Compound  Symmetry  Method  Result  experiment
Nb-Ir compound Nb5Ir  No. 65  r2SCAN  density of states at the Fermi level 0.71 per eV per atom  -
nickel aluminum arsenide (Ni15Al4As)  No. 123  r2SCAN  nearest-neighbour bond length d(Ni–Al) 2.48 Å; nearest-neighbour bond length d(Ni–As) 2.49 Å; nearest-neighbour Ni–Ni distance 2.49 Å  -
CrVS4  C2  r2SCAN+rVV10 shifted to the HSE06 gap  calculated absorption onset relative to the band gap 0.30 eV; direct optical absorption onset E_onset at 10 μm⁻¹ 1.11 eV; α_dir(589 nm) 30 per μm; ideal solar cell efficiency η (thickness L = 0.5 μm, direct absorption) 17.8 %  -
ordered MgZr0.5Ti0.5  No. 99  r2SCAN  Zr local moment -0.05 Bohr magnetons; Ti local moment 0.15 Bohr magnetons  -
ScW2Al4  I4/mmm  r2SCAN  Bader partial charge averaged over Sc sites 1.50 e; Bader partial charge averaged over W sites -2.72 e; Bader partial charge averaged over Al sites 0.98 e  -
silver magnesium cobalt fluoride (Ag2MgCoF6)  No. 14  r2SCAN+U  site-averaged Co spin moment (incl. induced contributions) 3 Bohr magnetons  -
MgCoSnF6  P312  r2SCAN+U  EFG tensor eigenvalue Vzz for Mg 0.40 ×10²¹ V/m²; asymmetry parameter of the electric field gradient at Mg 0.00; magnitude of the Mg quadrupole coupling constant 1.94 MHz; highest Mg NQR frequency 0.582 MHz; EFG tensor eigenvalue Vzz for Co 9.66 ×10²¹ V/m²; asymmetry parameter of the electric field gradient at Co 0.00  -
V-Cr-Mn compound V3Cr3Mn2  No. 47  r2SCAN  single-crystal elastic constant C11 224 GPa; single-crystal elastic constant C12 73.7 GPa; single-crystal elastic constant C13 24.1 GPa; single-crystal elastic constant C22 223 GPa; single-crystal elastic constant C23 24.4 GPa; single-crystal elastic constant C33 236 GPa  -
NdAuAl  Pnma  r2SCAN  K0 89 GPa  -
yttrium cobalt oxide (Y2Co2O7)  No. 148  r2SCAN+U  electron effective mass in the ab plane 1.1 m_0; electron effective mass along [001] 0.77 m_0  -
Sc-Os-Zn compound Sc6OsZn5  No. 65  r2SCAN  Sc 3d orbital occupancy per atom 2.1; scandium 3d band centre (filled states only, Fermi level at zero) -1.72 eV; Os 5d orbital occupancy per atom 7.3; osmium 5d band centre (filled states only, Fermi level at zero) -2.19 eV; Zn 3d orbital occupancy per atom 9.9; zinc 3d band centre (filled states only, Fermi level at zero) -7.24 eV  -
lanthanum nickel germanide (La2Ni2Ge)  No. 15  r2SCAN  nearest-neighbour bond length d(Ni–Ge) 2.57 Å; nearest-neighbour bond length d(La–Ni) 2.84 Å  -
nitrate of potash (KNO3)  No. 160  r2SCAN  hull distance 0.0 meV/atom; E_coh per atom 3.89 eV per atom; mass per unit volume 2.22 g/cc  KNO3 (Pnma): cohesive energy 1804.1 kJ/mol, or 3.7396 eV per atom (298 K); KNO3 (niter, orthorhombic, Pnma): density 2.1 g/cm³
C4H14B5NO11  No. 2  r2SCAN+rVV10  hole effective mass at 11° from [01−1] 21 m_0  -
chromium iron germanide (CrFeGe)  No. 164  r2SCAN  magnetic polarization J 0.31 T; spin polarization at the Fermi level -6 %  -
Au5Al  C2/m  r2SCAN  Drude plasma energy ħΩ_p 7.35 eV; √⟨v_F²⟩ 11.5 ×10⁵ m/s; resistivity–mean free path product (ρλ) 10.8 ×10⁻¹⁶ Ω m²; minimum unscreened plasma frequency 6.76 eV; largest intraband plasma frequency 7.87 eV; ρλ along the most favorable axis 9.56 ×10⁻¹⁶ Ω m²  -
lanthanum manganese boride (LaMn2B6)  No. 71  r2SCAN  magnitude of the Mn quadrupole coupling constant 17.9 MHz; highest Mn NQR frequency 4.98 MHz  -
Pb3TiO5  P21  r2SCAN  single-crystal elastic constant C46 0.9 GPa  -
Ba2AlIrO6  Fm-3m  HSE06  calculated Eg 0.00 eV  -
BaPtSn2Si  I4mm  HSE06  calculated Eg 0.00 eV  -
Bi3InTe6  Cmc21  r2SCAN+rVV10 shifted to the HSE06 gap  refractive index na at 589 nm 4.96; refractive index for 589 nm light polarised parallel to the b-axis 5.19; refractive index for 589 nm light polarised parallel to the c-axis 5.41  -
ScTiCu4ZnGa  P4/mmm  r2SCAN  ρλ product along the least favorable axis 15.8 ×10⁻¹⁶ Ω m²  -
cobalt iron silicide (Co2FeSi)  No. 123  r2SCAN  EFG tensor eigenvalue Vzz for Co -2.85 ×10²¹ V/m²; asymmetry parameter of the electric field gradient at Co 0.00; magnitude of the Co quadrupole coupling constant 28.9 MHz; highest Co NQR frequency 6.20 MHz; EFG tensor eigenvalue Vzz for Fe 1.95 ×10²¹ V/m²; asymmetry parameter of the electric field gradient at Fe 0.00  -
Y-Rh-In compound YRhIn  No. 189  r2SCAN  Fermi-level DOS projected onto Y 4d orbitals (per eV per Y atom) 0.62; Fermi-level DOS projected onto Rh 4d orbitals (per eV per Rh atom) 0.42; Fermi-level DOS projected onto In 5s orbitals (per eV per In atom) 0.037; Fermi-level DOS projected onto In 5p orbitals (per eV per In atom) 0.55  -
scandium iridium telluride (Sc4IrTe)  No. 62  r2SCAN  Bader volume averaged over Sc sites 13.6 Å³; Bader volume averaged over Ir sites 38.2 Å³; Bader volume averaged over Te sites 38.0 Å³  -
K2NbBr2Cl4  No. 12  r2SCAN+rVV10  K 3p orbital occupancy per atom 6.0; barycentre of the filled part of the K 3p band referenced to the valence band edge Ev -14.03 eV; Nb 4d orbital occupancy per atom 3.6; Br 4p orbital occupancy per atom 5.5; barycentre of the filled part of the Br 4p band referenced to the valence band edge Ev -3.29 eV; Cl 3p orbital occupancy per atom 5.5  -
C10H4F4O2  P-1  HSE06  calculated Eg 5.11 eV  -
NH4F·NH3  No. 29  r2SCAN+rVV10  ratio of bulk modulus to shear modulus 3.48; longitudinal sound velocity vL 5.46 km/s; transverse speed of sound 2.49 km/s; Debye sound velocity vD 2.81 km/s; T_Debye 414 K; κph,min 1.4 W/m-K  -
Zn6Ga12Al  R-3  r2SCAN  Bader volume averaged over Zn sites 15.9 Å³; Bader volume averaged over Ga sites 18.9 Å³; Bader volume averaged over Al sites 12.9 Å³  -
rubidium sodium lanthanum chloride (RbNa2LaCl6)  No. 146  r2SCAN+rVV10  mean atomic volume 29.1 Å³ per atom  -
Sc2V2O7  C2/m  HSE06  calculated Eg 1.28 eV  -
lanthanum iridium germanide (LaIrGe)  No. 109  r2SCAN  wavelength of the dip in R(λ) 740 nm; reflectance at the dip 47 %  -